Crystal, Space group, Case, Method, Remark, Net p spin on the atom (in its PAW sphere) [electrons]
HfO2, Pca21, "interstitial O next to interstitial O, charge -1, spin 1/2, about C1 symmetry, nucleus: O with 3 Hf at 2.03 to 2.29 Å, 4.03 Å from the atom with the most spin", HSE06, this charge is never the stable one; the electron may be partly the host's own, 0.021
baddeleyite (zirconium dioxide), -, "N–Sc defect pair (N_O–Sc_Zr), charge -1, spin 1/2, on the O site with 4 Zr at a mean 2.21 Å, about C1 symmetry, nucleus: O with 2 Zr at 2.05 to 2.13 Å and 1 Sc at 2.07 Å, 2.64 Å from the atom with the most spin", HSE06, this charge is never the stable one, 0.035
α-Al2O3, R-3c, "N on O's site next to interstitial Cu, charge +1, spin 1/2, about C1 symmetry, nucleus: O with 4 Al at 1.89 to 2.06 Å and 1 Cu at 2.03 Å, 2.03 Å from the atom with the most spin", HSE06, -, 0.033
quartz (silicon dioxide), #154, "S–Sn defect pair (S_O–Sn_Si), charge -1, spin 1/2, about C1 symmetry, nucleus: O with 1 Si at 1.59 Å and 1 Sn at 2.01 Å, 2.01 Å from the atom with the most spin", HSE06, -, 0.120
β-silicon nitride, #176, "O–Si defect pair (O_N–Si_N), charge -1, spin 1/2, on the N site with 3 Si at a mean 1.74 Å and the N site with 3 Si at a mean 1.74 Å, about C1 symmetry, nucleus: N with 3 Si at 1.65 to 1.75 Å, 1.75 Å from the atom with the most spin", HSE06, -, 0.019
c-boron nitride, -, "C–O defect pair (C_B–O_N), charge -1, spin 1/2, about Cs symmetry, nucleus: N with 3 B at 1.48 to 1.49 Å, 2.32 Å from the atom with the most spin", HSE06, -, 0.054
cubic indium(III) oxide, -, "Ga–N defect pair (Ga_In–N_O), charge +3, spin 1, on the In site with 6 O at a mean 2.19 Å, about C1 symmetry, nucleus: N with 1 O at 1.25 Å and 1 Ga at 2.06 Å, part of the defect and with the most spin", HSE06, the ground state is unsure, 0.767
hafnium orthosilicate (HfSiO4), #141, "Si–H defect pair (Si_Hf–H_i), charge +2, spin 1/2, about C1 symmetry, nucleus: O with 1 Si at 1.61 Å and 2 Hf at 2.11 to 2.26 Å, 2.61 Å from the atom with the most spin", HSE06, -, 0.038